DFT results

Crystal & Symmetry & Functional & Result \\
\hline
NbNi₂Pt₂ & C2/c, monoclinic & r2SCAN meta-GGA & colour CIELAB (L*) 83; colour CIELAB (a*) 0.00; colour CIELAB (b*) 1; colour CIELAB (C*) 1 \\
LaRhIn2 & Cmcm & r2SCAN meta-GGA & states at the Fermi level 0.40 per eV per atom \\